Calculated properties

Task: estimate the PBEsol result for the P atom at the [1-100]-axis symmetric tilt grain boundary on the (11-22) plane of hcp Ru (solute coverage of one atom per 0.95 nm²) (remark: only its sign in r2SCAN was checked against measurements).
Answer: change in ideal work of separation per segregant atom, Rice-Wang thermodynamic model, segregant remaining at its as-fractured site (negative if embrittling) -2.15 eV

Q: What does r²SCAN give for Li on Zn's site next to interstitial H in InGaZnO4 (P2/m) (Ga and Zn ordered in rows, charge 0, C1 symmetry, local vibrational mode: the highest of 3, mainly a stretch of O-H) (remark: rough, as the stretch pulls hard on its neighbours)?
A: The harmonic frequency shift on replacing the defect's hydrogen with deuterium is -820.1 cm-1, the ν(H)/ν(D) (harmonic, H → D at the defect) is 1.370 and the ¹⁶O → ¹⁸O isotope shift of the harmonic frequency for an O atom 1.00 Å from the defect H atom is -10.8 cm-1.

Task: estimate the rev-vdW-DF2 result for CH2CCCCH2/CoSi2(110) with mixed Co/Si termination (remark: this method missed its lab check).
Answer: chemisorption or physisorption energy (negative if bound) -3.30 eV and formation energy w.r.t. CH4(g) + H2(g) 5.85 eV

Task: estimate the optB86b-vdW on r²SCAN geometries result for Co on N's site in WN (Pm-3m) (rich limits set by the pure elements or spontaneous vacancies, ignoring other compounds) (remark: not checked against measurements).
Answer: heat of solution of bulk cobalt at the W-rich limit 1.92 eV and heat of solution of bulk cobalt at the N-rich limit 3.00 eV